Simulation summary

Formula  Case  Functional  Remark  Result
amorphous SiO₂ with 4.1 OH groups/nm²  C atom (in C12H31MoN4; bonded to 3 H and N; one of 4 alike) of reacted Mo(NtBu)2(NMe2)2 (turned into C12H31MoN4 (with H from the slab, on O)), surface coverage 0.34 nm⁻²  r²SCAN ΔSCF on r²SCAN+rVV10 geometries  not checked against measurements; one small patch, and a learned potential made the glass; the surface is metastable, as it has a lower form; other products may be lower  core-level C 1s binding-energy shift (relative to C bonded to 3 H and N in gaseous Mo(NtBu)2(NMe2)2) -0.04 eV; initial-state part of the C 1s shift (relative to C bonded to 3 H and N in gaseous Mo(NtBu)2(NMe2)2) 0.49 eV; final-state (screening) part of the C 1s shift (relative to C bonded to 3 H and N in gaseous Mo(NtBu)2(NMe2)2) -0.53 eV
the gas-phase reaction LiBr → Li + Br  -  a collision-limit estimate on CCSD(T)//PBE0-D3(BJ)  not checked against measurements  log10 of an upper bound on the high-pressure rate constant in s⁻¹ (200 °C) -30.1; log10 of an upper bound on the high-pressure rate constant in s⁻¹ (300 °C) -22.2; log10 of an upper bound on the high-pressure rate constant in s⁻¹ (400 °C) -16.7